First-principles data

1. Ir (iridium) (Fm-3m), randomly distributed substitutional Pd on Ir sites, c = 12.0/100 per lattice site: GGA-PBEsol typical distance from Pd to the nearest Pd 2.72 Å, typical distance from Pd to the nearest Ir 2.71 Å, typical distance from Ir to the nearest Ir 2.68 Å